Calculated properties

wurtzite GaN, (Ge_Ga–H_i) defect complex, charge 0, Cs symmetry, local vibrational mode: the 2nd highest of 3 | DFT-r2SCAN | KE(defect H)/KE(mode): 0.95 | polar angle θ of the displacement relative to c (defect H): 88 degrees
GaInO4Zn in P2/m, (Al_Zn–O_i) defect complex, Ga and Zn ordered in rows, charge -1, C1 symmetry, local vibrational mode: the 4th highest of 5 found about its light atoms | DFT-r2SCAN (remark: further local modes may be missing) | KE(O)/KE(mode) for O at 1.89 Å from defect Al (higher ratio of 2 such atoms): 0.30 | fraction of the mode's kinetic energy on a nearby O atom (larger contribution of 2 such atoms): 0.21 | fractional contribution to the mode's kinetic energy from the smaller contributor of 2 oxygen atoms 1.89 Å from the defect's aluminum: 0.12 | fraction of the mode's kinetic energy on a nearby O atom (smaller contribution of 2 such atoms): 0.10 | KE(defect Al)/KE(mode): 0.06 | KE(defect O)/KE(mode): 0.05
4H-CSi in P6_3mc, point defect Si_i, 4H polytype, charge 0, Cs symmetry, local vibrational mode: the 2nd highest of 4 found about its light atoms, mainly a stretch of Si-Si, in a phonon gap | DFT-r2SCAN (remark: further local modes may be missing) | squared amplitude of the mode's normalized mass-weighted eigenvector on one Si atom 2.14 Å from the defect's Si: 0.23 | KE(defect Si)/KE(mode): 0.14 | greater of the fractional contributions to the mode kinetic energy from the 2 C neighbours 2.03 Å away from the Si of the defect: 0.10 | fraction of the mode's kinetic energy on a C atom 2.03 Å from the defect's Si atom (smaller fraction of 2 such atoms): 0.09 | fraction of the mode's kinetic energy on a nearby C atom: 0.06
zinc-blende SiGe in F-43m, B on Si's site next to a vacancy of Si, an ordered alloy, charge -1, Cs symmetry, local vibrational mode: the 3rd highest of 3, mainly a stretch of Ge-B | DFT-r2SCAN (remark: another spin is lower in r2SCAN) | KE(defect B)/KE(mode): 0.90 | mode KE fraction on one Ge (2.19 Å from defect B): 0.04 | displacement angle θ relative to ⟨111⟩ (defect B): 9 degrees
alpha-quartz SiO2 in P3221, S on O's site next to interstitial H, charge -1, C1 symmetry, local vibrational mode: the only one, mainly a stretch of Si-H | DFT-r2SCAN | KE(defect H)/KE(mode): 0.97 | mode KE fraction on one Si (1.48 Å from defect H): 0.02 | polar angle θ of the displacement relative to c (defect H): 69 degrees
diamond cubic Si, (C_i–F_i) defect complex, charge -1, Cs symmetry, local vibrational mode: the 3rd highest of 3 found about its light atoms, mainly a stretch of Si-F | DFT-r2SCAN (remark: further local modes may be missing) | KE(defect F)/KE(mode): 0.61 | mode KE fraction on one Si (1.66 Å from defect F): 0.36 | displacement angle θ relative to ⟨110⟩ (defect F): 12 degrees
sinoite (N2OSi2), (P_Si–H_i) defect complex, charge 0, C1 symmetry, local vibrational mode: the 4th highest of 4, mainly a stretch of N-P, in a phonon gap | DFT-r2SCAN | normalized kinetic energy distribution (KED) weight in the mode for a neighboring N atom 1.71 Å away from the defect's P: 0.38 | normalized kinetic energy distribution (KED) weight in the mode for a neighboring N atom 1.70 Å away from the defect's P: 0.23 | KE(defect P)/KE(mode): 0.11
zinc blende AlAs, (O_As–H_i) defect complex, charge 0, Cs symmetry, local vibrational mode: the highest of 10 found about its light atoms, mainly a stretch of Al-H | DFT-r2SCAN (remark: further local modes may be missing) | KE(defect H)/KE(mode): 0.98 | displacement angle θ relative to ⟨111⟩ (defect H): 16 degrees
beta-Si3N4 in P63/m, B on Si's site next to a vacancy of N, charge +2, Cs symmetry, local vibrational mode: the only one, mainly a stretch of N-B | DFT-r2SCAN (remark: may lie within the host's longitudinal optical band) | KE(defect B)/KE(mode): 0.47 | normalized kinetic energy distribution (KED) weight in the mode for a neighboring N atom 1.47 Å away from the defect's B: 0.23 | KE(N)/KE(mode) for N at 1.50 Å from defect B (higher ratio of 2 such atoms): 0.03 | fractional contribution to the mode's kinetic energy from the smaller contributor of 2 nitrogen atoms 1.50 Å from the defect's boron: 0.03 | polar angle θ of the displacement relative to c (defect B): 89 degrees
monoclinic O2Zr in P2_1/c, (Nb_Zr–H_i) defect complex, charge 0, C1 symmetry, local vibrational mode: the 2nd highest of 3 | DFT-r2SCAN | KE(defect H)/KE(mode): 0.95 | normalized kinetic energy distribution (KED) weight in the mode for a neighboring O atom 2.12 Å away from the defect's H: 0.03
cubic In2O3, (V_O–H_i) defect complex, charge +1, C1 symmetry, local vibrational mode: the 3rd highest of 3 | DFT-r2SCAN (remark: the H fills the vacancy; may lie within the host's longitudinal optical band) | KE(defect H)/KE(mode): 0.58 | fraction of the mode's kinetic energy on a nearby O atom: 0.06 | displacement angle θ relative to ⟨110⟩ (defect H): 15 degrees
zircon-type HfO4Si, (N_O–P_Si) defect complex, charge -2, Cs symmetry, local vibrational mode: the highest of 3, mainly a stretch of P-N | DFT-r2SCAN (remark: may lie within the host's longitudinal optical band) | KE(defect N)/KE(mode): 0.58 | KE(defect P)/KE(mode): 0.23 | normalized kinetic energy distribution (KED) weight in the mode for a neighboring O atom 2.46 Å away from the defect's N: 0.03 | polar angle θ of the displacement relative to c (defect N): 4 degrees